First-principles data

Within DFT-r2SCAN, Mo5WIr4Ni2 in Cm, no. 8 is found to have a mean interatomic distance between molybdenum and its 12 nearest neighbouring atoms of 2.727 Å and a mean interatomic distance between tungsten and its 12 nearest neighbouring atoms of 2.712 Å.
Within DFT-PBEsol, V3MoRu12 in Imm2, no. 44 is found to have a mean interatomic distance between molybdenum and its 12 nearest neighbouring atoms of 2.677 Å.